Calculated properties

compound  symmetry  method  single-crystal elastic constant C11 [GPa]  single-crystal elastic constant C12 [GPa]  single-crystal elastic constant C13 [GPa]  single-crystal elastic constant C33 [GPa]  single-crystal elastic constant C44 [GPa]
CdPbSe₂  P4̄m2  PET-MAD-S 1.6 (machine-learned potential)  46.70  30.15  37.99  48.87  -35.48